Relaxed structures from a DFT study of interstitial N in SiC (P63mc)

They can include metastable forms and reference structures, such as a clean host or a free molecule. Learned potentials proposed many of the starting structures, and made any amorphous part.

A periodic cell (C48NSi48, charge +1), relaxed in DD-RSH-CAM with forces of up to 0.56 eV/Å left:
97
Lattice="0 0 10.0772 9.2335 5.3309 0 0 10.6619 0" pbc="T T T"
Si 3.099 5.325 0.003
Si 4.627 7.983 0.001
Si 4.637 13.317 0.006
C 0.015 10.55 1.772
C 1.528 2.633 1.879
C 0.013 5.316 1.886
C 3.089 5.307 1.885
C 6.172 5.316 1.881
C 1.559 7.96 1.862
C 4.635 7.976 1.888
C 7.711 7.98 1.871
C 3.091 10.649 1.881
C 6.163 10.643 1.877
C 4.622 13.308 1.891
C 7.703 13.291 1.862
Si 9.222 6.977 2.295
Si 1.545 4.422 2.507
Si 4.629 4.426 2.51
Si 0.014 7.09 2.503
Si 3.097 7.082 2.506
Si 6.18 7.093 2.514
Si 1.566 9.727 2.476
Si 4.627 9.756 2.508
Si 7.704 9.769 2.502
Si 3.071 12.424 2.518
Si 6.159 12.418 2.505
Si 7.699 15.058 2.477
N 9.184 6.548 3.976
C 3.068 1.78 4.424
C 4.643 4.446 4.405
C 1.569 4.494 4.407
C 0.018 7.104 4.399
C 3.122 7.092 4.401
C 6.198 7.121 4.417
C 1.602 9.683 4.379
C 4.623 9.773 4.403
C 7.667 9.875 4.398
C 6.138 12.444 4.398
C 7.684 15.022 4.38
C 0.013 2.275 4.764
Si 4.634 2.677 5.038
Si 3.13 5.349 5.038
Si 6.192 5.324 5.029
Si 0.012 5.355 5.037
Si 1.584 7.939 5.025
Si 4.633 8 5.034
Si 0.036 10.42 4.965
Si 3.086 10.649 5.032
Si 6.124 10.703 5.035
Si 7.689 13.276 5.024
Si 7.547 8.196 5.136
Si 1.717 2.813 5.184
C 0.023 0.024 6.839
C 0.017 5.331 6.92
C 3.105 5.331 6.927
C 6.176 5.325 6.911
C 1.566 7.984 6.907
C 4.632 7.996 6.921
C 3.095 10.657 6.914
C 6.162 10.665 6.923
C 4.636 13.331 6.926
C 7.708 13.316 6.906
C 1.594 2.697 7.018
C 7.689 8.024 6.984
Si 7.704 6.218 7.528
Si 0.021 8.868 7.508
Si 1.571 11.547 7.54
Si 0.019 3.575 7.584
Si 3.135 3.574 7.606
Si 1.562 6.213 7.554
Si 4.641 6.221 7.555
Si 3.095 8.88 7.552
Si 6.14 8.903 7.587
Si 7.707 11.545 7.554
Si 4.631 11.554 7.556
Si 6.18 14.21 7.552
C 1.56 6.202 9.444
C 4.639 6.211 9.448
C 7.717 6.207 9.422
C 0.02 8.85 9.389
C 3.095 8.876 9.446
C 1.553 11.536 9.427
C 4.629 11.546 9.448
C 7.709 11.532 9.444
C 6.176 14.205 9.447
C 0.015 3.551 9.459
C 3.109 3.552 9.478
C 6.159 8.882 9.463
Si 7.703 7.99 10.049
Si 0.017 10.611 9.994
Si 1.557 2.656 10.057
Si 0.017 5.324 10.074
Si 6.175 5.321 10.063
Si 1.558 7.977 10.051
Si 3.092 10.653 10.065
Si 6.164 10.657 10.072
Si 7.712 13.307 10.05

A periodic cell (C48NSi48, net moment 1 μB), relaxed in DD-RSH-CAM with forces of up to 0.24 eV/Å left:
97
Lattice="0 0 10.0772 9.2335 5.3309 0 0 10.6619 0" pbc="T T T"
Si 0.016 5.32 0.003
Si 3.103 5.326 0.006
Si 4.628 7.988 0.009
Si 6.162 10.658 0.006
Si 4.636 13.318 0.009
C 0.015 10.533 1.747
C 1.537 2.637 1.873
C 0.015 5.309 1.892
C 3.093 5.308 1.886
C 6.174 5.317 1.88
C 1.56 7.954 1.864
C 4.639 7.977 1.894
C 7.724 7.97 1.873
C 3.088 10.646 1.88
C 6.169 10.639 1.887
C 4.623 13.307 1.893
C 7.702 13.286 1.864
Si 0.012 1.627 2.321
Si 1.55 4.42 2.525
Si 4.633 4.426 2.513
Si 0.013 7.085 2.507
Si 3.102 7.082 2.512
Si 6.193 7.094 2.522
Si 1.558 9.725 2.477
Si 4.627 9.758 2.514
Si 7.711 9.752 2.524
Si 3.067 12.424 2.522
Si 6.158 12.414 2.512
Si 7.702 15.057 2.478
N 0.005 1.157 3.934
C 3.058 1.788 4.423
C 4.643 4.449 4.407
C 1.604 4.539 4.417
C 0.015 7.102 4.402
C 3.137 7.107 4.404
C 6.205 7.12 4.423
C 1.593 9.67 4.379
C 4.621 9.779 4.407
C 7.658 9.871 4.417
C 6.127 12.44 4.404
C 7.67 14.999 4.38
C 0.016 2.285 4.719
Si 0.014 10.44 4.939
Si 4.619 2.678 5.036
Si 0.016 5.349 5.033
Si 6.195 5.322 5.024
Si 3.138 5.368 5.039
Si 1.586 7.939 5.023
Si 4.646 8.008 5.036
Si 3.071 10.653 5.024
Si 6.125 10.701 5.039
Si 7.679 13.269 5.023
Si 1.666 2.832 5.143
Si 7.598 8.166 5.143
C 0.016 0.02 6.831
C 0.015 5.332 6.922
C 3.11 5.341 6.931
C 6.177 5.329 6.91
C 1.562 7.982 6.906
C 4.632 8.003 6.927
C 3.087 10.659 6.91
C 6.154 10.672 6.931
C 4.633 13.334 6.927
C 7.702 13.312 6.907
C 1.597 2.71 7
C 7.668 8.041 7
Si 1.56 0.9 7.521
Si 7.706 6.231 7.521
Si 0.016 8.87 7.5
Si 3.09 8.883 7.549
Si 6.176 14.214 7.549
Si 0.016 3.568 7.578
Si 3.126 3.577 7.599
Si 1.56 6.212 7.555
Si 4.644 6.227 7.556
Si 6.14 8.908 7.599
Si 7.705 11.542 7.555
Si 4.622 11.558 7.556
C 1.56 6.199 9.447
C 7.718 6.207 9.418
C 0.016 8.841 9.38
C 3.093 8.875 9.446
C 1.549 11.537 9.418
C 7.707 11.53 9.447
C 6.174 14.206 9.446
C 0.017 3.551 9.46
C 3.112 3.556 9.476
C 4.641 6.216 9.451
C 6.155 8.887 9.476
C 4.626 11.546 9.45
Si 0.015 10.602 9.986
Si 1.56 2.657 10.057
Si 6.179 5.324 10.064
Si 1.554 7.975 10.052
Si 7.705 7.989 10.057
Si 3.085 10.655 10.064
Si 7.71 13.306 10.053

A periodic cell (C48NSi48, charge -1), relaxed in DD-RSH-CAM with forces of up to 0.21 eV/Å left:
97
Lattice="0 0 10.0772 9.2335 5.3309 0 0 10.6619 0" pbc="T T T"
Si 0.011 5.33 0
Si 4.628 7.993 0.004
Si 4.631 13.323 0.004
C 9.221 15.565 1.757
C 1.575 2.765 1.876
C 0.01 5.332 1.89
C 3.135 5.326 1.88
C 6.184 5.327 1.875
C 1.609 7.89 1.872
C 4.646 7.986 1.892
C 7.694 8.059 1.886
C 6.122 10.65 1.88
C 3.058 10.655 1.874
C 7.651 13.207 1.858
C 4.608 13.311 1.891
Si 3.04 1.775 2.528
Si 4.644 4.428 2.516
Si 1.589 4.504 2.518
Si 0.014 7.097 2.508
Si 3.132 7.072 2.52
Si 6.199 7.107 2.532
Si 1.573 9.66 2.492
Si 4.602 9.763 2.516
Si 7.669 9.819 2.519
Si 6.122 12.397 2.514
Si 7.643 14.954 2.467
Si 0.031 2.15 2.698
N 0.155 0.527 2.809
C 3.065 1.79 4.424
C 1.579 4.501 4.417
C 4.635 4.451 4.411
C 0.013 7.119 4.406
C 3.117 7.11 4.415
C 6.191 7.124 4.426
C 1.588 9.716 4.388
C 4.626 9.785 4.411
C 7.681 9.831 4.416
C 6.15 12.448 4.409
C 7.686 15.08 4.357
C 0.013 2.039 4.573
Si 0.032 0.112 4.684
Si 4.621 2.675 5.033
Si 6.192 5.329 5.02
Si 0.014 5.353 5.03
Si 3.115 5.354 5.042
Si 1.565 7.989 5.037
Si 4.641 8.009 5.035
Si 3.069 10.657 5.026
Si 6.148 10.688 5.039
Si 7.704 13.339 5.021
Si 1.582 2.751 5.107
Si 7.679 8.083 5.106
C 0.014 0.018 6.835
C 4.632 2.674 6.924
C 0.012 5.337 6.92
C 3.103 5.34 6.931
C 6.18 5.336 6.913
C 1.556 7.987 6.919
C 4.63 8.005 6.926
C 3.083 10.665 6.919
C 6.156 10.671 6.928
C 7.706 13.327 6.906
C 1.577 2.696 6.974
C 7.683 8.026 6.972
Si 1.526 0.888 7.529
Si 7.737 6.219 7.527
Si 0.015 8.911 7.499
Si 7.704 11.554 7.546
Si 6.177 14.221 7.546
Si 0.014 3.565 7.566
Si 3.109 3.568 7.578
Si 1.555 6.219 7.555
Si 4.644 6.226 7.551
Si 3.085 8.888 7.551
Si 6.154 8.899 7.579
Si 4.619 11.558 7.553
C 1.543 0.894 9.449
C 1.559 6.2 9.445
C 4.64 6.221 9.444
C 7.717 6.224 9.444
C 0.013 8.842 9.401
C 3.089 8.88 9.449
C 7.701 11.531 9.437
C 4.62 11.551 9.446
C 6.172 14.213 9.445
C 0.013 3.562 9.454
C 3.105 3.556 9.462
C 6.159 8.886 9.464
Si 0.011 10.608 10.028
Si 1.547 2.677 10.074
Si 3.106 5.329 10.074
Si 6.181 5.333 10.066
Si 1.554 7.972 10.067
Si 7.713 8.002 10.076
Si 3.075 10.661 10.069
Si 6.154 10.659 10.072
Si 7.704 13.3 10.054

A periodic cell (C48NSi48, charge -3), relaxed in DD-RSH-CAM with forces of up to 0.12 eV/Å left:
97
Lattice="0 0 10.0772 9.2335 5.3309 0 0 10.6619 0" pbc="T T T"
C 4.641 2.679 1.845
C 1.541 7.966 1.842
C 7.668 8.012 1.844
C 3.082 10.659 1.847
C 9.229 15.989 1.849
C 1.539 2.668 1.85
C 0 5.329 1.882
C 3.078 5.327 1.883
C 6.155 5.333 1.883
C 4.613 7.997 1.881
C 6.154 10.666 1.881
C 7.698 13.327 1.882
Si 1.537 4.424 2.533
Si 4.62 4.439 2.517
Si 7.706 4.45 2.532
Si 0.005 7.104 2.515
Si 3.073 7.102 2.516
Si 6.151 7.114 2.514
Si 9.209 7.119 2.472
Si 1.538 9.748 2.474
Si 4.601 9.782 2.533
Si 7.687 9.773 2.514
Si 3.097 12.448 2.478
Si 6.156 12.445 2.517
C 3.192 1.843 4.294
C 9.113 7.176 4.288
C 1.539 9.638 4.289
C 1.536 4.415 4.413
C 4.631 4.454 4.408
C 7.715 4.456 4.412
C 3.084 7.079 4.406
C 6.131 7.115 4.404
C 4.594 9.786 4.412
C 7.676 9.793 4.404
C 6.179 12.447 4.407
C 9.231 12.417 4.405
Si 0.008 5.31 5.021
Si 3.069 5.305 5.023
Si 6.177 5.336 5.021
Si 1.542 7.974 5.003
Si 4.6 8.014 5.02
Si 7.672 8.01 5.001
Si 6.132 10.668 5.021
Si 4.636 13.335 5.005
Si 7.715 13.346 5.022
Si 0.125 0.072 5.08
Si 1.535 2.517 5.083
Si 2.95 10.732 5.084
N 1.536 11.547 5.695
C 3.087 5.345 6.916
C 6.13 5.332 6.912
C 1.543 7.997 6.912
C 4.631 7.974 6.913
C 7.697 7.995 6.911
C 6.182 10.662 6.915
C 9.222 10.683 6.914
C 4.616 13.325 6.915
C 7.687 13.309 6.912
C 1.537 2.815 7.032
C 9.098 5.254 7.031
C 3.215 10.582 7.033
Si 1.544 11.547 7.42
Si 1.542 6.219 7.531
Si 4.613 6.219 7.537
Si 6.158 8.886 7.53
Si 7.696 11.552 7.537
Si 6.161 14.217 7.529
Si 3.079 3.579 7.567
Si 7.667 6.204 7.564
Si 3.107 8.866 7.565
Si 9.232 8.916 7.564
Si 4.647 11.535 7.567
Si 9.213 14.201 7.564
C 6.178 3.568 9.429
C 1.541 6.197 9.43
C 4.617 6.219 9.445
C 6.142 8.897 9.428
C 1.542 11.549 9.421
C 7.699 11.554 9.445
C 3.101 3.56 9.46
C 7.677 6.238 9.456
C 0.01 8.863 9.457
C 3.077 8.86 9.458
C 9.213 8.893 9.456
C 4.64 11.568 9.46
Si 0.01 0.008 10.04
Si 1.537 2.651 10.041
Si 3.071 10.667 10.038
Si 4.641 2.679 10.059
Si 3.081 5.322 10.074
Si 6.16 5.338 10.074
Si 1.541 7.97 10.057
Si 4.614 7.996 10.072
Si 7.674 8.009 10.06
Si 6.156 10.668 10.072
Si 9.231 10.655 10.073
Si 7.704 13.331 10.074

A periodic cell (C48NSi48, charge -2, net moment 1 μB), relaxed in DD-RSH-CAM:
97
Lattice="0 0 10.0772 9.2335 5.3309 0 0 10.6619 0" pbc="T T T"
C 9.23 5.329 1.847
C 1.532 7.961 1.838
C 7.659 8.007 1.838
C 1.532 2.665 1.857
C 3.075 5.323 1.884
C 6.153 5.329 1.878
C 4.608 7.995 1.881
C 3.075 10.655 1.857
C 6.149 10.662 1.884
C 9.229 10.655 1.882
C 4.621 13.328 1.874
C 7.693 13.326 1.877
Si 3.068 1.771 2.5
Si 1.532 4.425 2.531
Si 4.615 4.435 2.518
Si 7.701 4.446 2.516
Si 3.068 7.098 2.51
Si 6.145 7.109 2.51
Si 9.199 7.125 2.462
Si 1.537 9.736 2.463
Si 4.599 9.776 2.531
Si 7.682 9.77 2.51
Si 6.15 12.44 2.518
Si 9.23 12.429 2.51
C 9.104 7.179 4.283
C 1.536 9.626 4.284
C 3.125 1.803 4.357
C 1.529 4.419 4.418
C 4.624 4.439 4.41
C 7.711 4.452 4.401
C 3.077 7.076 4.402
C 6.123 7.107 4.401
C 4.591 9.776 4.418
C 7.667 9.788 4.401
C 6.158 12.445 4.41
C 9.218 12.411 4.402
Si 0.105 0.06 4.989
Si 3.072 5.305 5.026
Si 6.173 5.33 5.019
Si 1.533 7.958 4.999
Si 4.597 8 5.023
Si 7.657 8.01 4.999
Si 9.227 10.642 5.023
Si 6.131 10.668 5.026
Si 4.616 13.325 5.029
Si 7.704 13.342 5.019
Si 1.476 2.571 5.099
Si 2.966 10.654 5.1
N 1.524 0.88 5.694
C 6.16 5.333 6.912
C 3.102 5.356 6.916
C 1.555 7.998 6.907
C 4.638 7.98 6.914
C 7.705 8.008 6.907
C 6.19 10.669 6.916
C 9.23 10.687 6.914
C 4.62 13.328 6.927
C 7.699 13.329 6.912
C 1.548 2.828 7.034
C 9.178 5.298 6.966
C 3.223 10.587 7.034
Si 1.55 6.221 7.535
Si 4.634 6.223 7.54
Si 7.698 6.226 7.541
Si 0.008 8.883 7.541
Si 6.163 8.892 7.534
Si 1.61 11.59 7.461
Si 7.707 11.561 7.54
Si 6.167 14.22 7.54
Si 0.002 3.596 7.573
Si 3.093 3.598 7.575
Si 3.116 8.864 7.573
Si 4.663 11.54 7.574
C 1.552 0.895 9.423
C 6.17 3.561 9.439
C 1.543 6.203 9.43
C 4.623 6.221 9.444
C 7.691 6.231 9.437
C 0.01 8.876 9.438
C 6.144 8.896 9.43
C 7.701 11.555 9.444
C 3.102 3.564 9.464
C 3.079 8.863 9.46
C 9.216 8.895 9.46
C 4.64 11.565 9.463
Si 0.016 0.009 10.037
Si 1.542 2.662 10.049
Si 3.077 10.665 10.048
Si 0 5.328 10.073
Si 3.084 5.328 10.075
Si 6.163 5.336 10.067
Si 1.54 7.975 10.053
Si 4.615 7.996 10.073
Si 7.676 8.007 10.053
Si 6.158 10.667 10.075
Si 4.631 13.335 10.075
Si 7.704 13.331 10.067

A periodic cell (C48NSi48, charge +1, net moment 2 μB), relaxed in DD-RSH-CAM with forces of up to 0.61 eV/Å left:
97
Lattice="0 0 10.0772 9.2335 5.3309 0 0 10.6619 0" pbc="T T T"
Si 0.015 5.32 0
Si 3.099 5.322 0.002
Si 4.627 7.984 0.005
Si 6.165 10.655 0.001
Si 4.638 13.318 0.003
C 0.016 10.547 1.761
C 1.545 2.631 1.881
C 0.013 5.306 1.89
C 3.093 5.305 1.884
C 6.173 5.317 1.879
C 1.558 7.954 1.862
C 4.632 7.977 1.891
C 7.717 7.964 1.879
C 3.092 10.646 1.879
C 6.168 10.64 1.883
C 4.63 13.308 1.889
C 7.705 13.287 1.861
Si 0.011 1.647 2.272
Si 1.55 4.424 2.518
Si 4.632 4.426 2.512
Si 0.013 7.083 2.505
Si 3.098 7.08 2.51
Si 6.174 7.092 2.517
Si 1.564 9.721 2.468
Si 4.63 9.756 2.513
Si 7.707 9.756 2.517
Si 3.087 12.422 2.516
Si 6.164 12.414 2.509
Si 7.697 15.053 2.469
N 9.23 6.522 3.97
C 3.07 1.791 4.421
C 4.639 4.45 4.407
C 1.595 4.522 4.414
C 0.016 7.107 4.401
C 3.121 7.111 4.402
C 6.194 7.121 4.423
C 1.587 9.705 4.375
C 4.623 9.782 4.408
C 7.671 9.851 4.414
C 6.141 12.439 4.401
C 7.673 15.028 4.375
C 0.021 2.27 4.729
Si 4.635 2.679 5.037
Si 6.183 5.324 5.03
Si 0.017 5.352 5.037
Si 3.134 5.369 5.04
Si 1.58 7.953 5.022
Si 4.629 8.011 5.037
Si 0.011 10.411 4.991
Si 3.083 10.659 5.033
Si 6.13 10.698 5.039
Si 7.684 13.278 5.022
Si 1.706 2.838 5.152
Si 7.563 8.167 5.154
C 0.015 0.016 6.852
C 0.015 5.333 6.922
C 3.108 5.337 6.928
C 6.173 5.328 6.912
C 1.561 7.985 6.903
C 4.632 8.001 6.925
C 3.091 10.659 6.914
C 6.157 10.668 6.927
C 4.634 13.335 6.925
C 7.705 13.316 6.903
C 1.589 2.703 6.992
C 7.673 8.033 6.994
Si 7.699 6.225 7.529
Si 0.018 8.861 7.516
Si 3.09 8.881 7.55
Si 1.566 11.557 7.528
Si 6.178 14.212 7.549
Si 0.015 3.572 7.578
Si 3.127 3.576 7.597
Si 1.561 6.213 7.553
Si 4.64 6.225 7.559
Si 6.136 8.908 7.598
Si 7.705 11.544 7.553
Si 4.627 11.559 7.556
C 1.558 6.197 9.444
C 7.717 6.204 9.421
C 0.019 8.844 9.391
C 3.093 8.873 9.445
C 1.552 11.534 9.421
C 4.629 11.546 9.449
C 7.708 11.53 9.444
C 6.176 14.205 9.444
C 0.015 3.548 9.459
C 3.108 3.55 9.473
C 4.637 6.212 9.451
C 6.156 8.883 9.473
Si 0.016 10.604 9.988
Si 7.711 13.304 10.05
Si 1.559 2.654 10.05
Si 6.174 5.321 10.062
Si 1.556 7.971 10.051
Si 7.701 7.986 10.05
Si 3.091 10.651 10.061
